DFT results

LDA run on Sn₃PtS₈ in R-3m, rhombohedral, sheet, layer count 2 finished: conduction band minimum below the vacuum level = 5.2 eV
HSE06 run on CeC2, (110) film, about 10 Å thick, with Ca for the outermost Ce finished: magnetization M = 0.2 μB per atom
LDA run on Sn₂GeTe₄ in C2/m, monoclinic finished: ΔEf = -0.1 eV/atom
PBEsol run on CrFe₅Pd₂ in I4/mmm, tetragonal (remark: doubtful) finished: magnetization M = 1.0 μB per atom